Q: What does PBE0-D3(BJ) give for the gas-phase reaction VO(OiPr)3 + HF → VOF(OiPr)2 + iPrOH?
A: The magnitude of the imaginary frequency at the transition state is 440 cm^-1, the r‡(F···H), breaking is 1.228 Å, the r‡(V···O), breaking is 1.954 Å, the TS O-H bond distance (bond being made) is 1.116 Å and the TS V-F bond distance (bond being made) is 2.183 Å.

Q: What does PBE0-D3(BJ) give for the gas-phase reaction VOCl3 + H2O → VOCl2(OH) + HCl?
A: The magnitude of the imaginary frequency at the transition state is 591 cm^-1, the r‡(O···H), breaking is 1.345 Å, the r‡(V···Cl), breaking is 2.730 Å, the TS Cl-H bond distance (bond being made) is 1.429 Å and the TS V-O bond distance (bond being made) is 1.882 Å.

Q: What does PBE0-D3(BJ) give for the gas-phase reaction BiH2(NH2) → BiH + NH3?
A: The magnitude of the imaginary frequency at the transition state is 1542 cm^-1, the r‡(Bi···H), breaking is 1.860 Å, the r‡(Bi···N), breaking is 2.328 Å and the TS N-H bond distance (bond being made) is 1.505 Å.

Q: What does PBE0-D3(BJ) give for the gas-phase reaction La(iPrCp)3 + H2O → La(iPrCp)2(OH) + iPrCpH?
A: The magnitude of the imaginary frequency at the transition state is 1006 cm^-1, the r‡(O···H), breaking is 1.373 Å, the r‡(La···C), breaking is 3.092 Å, the TS C-H bond distance (bond being made) is 1.300 Å and the TS La-O bond distance (bond being made) is 2.352 Å.